First-principles data

Calculations on KAuO (No. 139) with GGA-PBE yield a magnetization M of 0.00 Bohr magnetons per atom.
Calculations on CaCO3 (No. 198) with r²SCAN yield a magnetization M of 0.00 Bohr magnetons per atom.
Calculations on KNiF2 (No. 123) with r²SCAN yield a magnetization M of 0.00 Bohr magnetons per atom.
With HSE, we obtain for RbZn2(BO3)Br2 (No. 155) a magnetization M of 0.00 Bohr magnetons per atom.
Calculations on Sr2CoWO6 (No. 12) with r2SCAN+U yield a magnetization M of 0.00 Bohr magnetons per atom.
With r2SCAN+rVV10, we obtain for KScTe2 (No. 166) a magnetization M of 0.00 Bohr magnetons per atom.
With r²SCAN, we obtain for Mg2NiGe (No. 194) a magnetization M of 0.00 Bohr magnetons per atom.
With r2SCAN+rVV10, we obtain for Tl4HgSeS2 (Cc) a magnetization M of 0.00 Bohr magnetons per atom.
Calculations on VOF (No. 65) with r2SCAN+rVV10 (remark: the magnetic order is undecided) yield a magnetization M of 0.67 Bohr magnetons per atom.
Calculations on Na2CuBr4 (No. 12) with r²SCAN yield a magnetization M of 0.00 Bohr magnetons per atom.
Calculations on Ni(ClO2)2Cl2 (C2/m) with r2SCAN+U yield a magnetization M of 0.00 Bohr magnetons per atom.
Calculations on Fe5InO9 (No. 150) with r²SCAN yield a magnetization M of 0.00 Bohr magnetons per atom.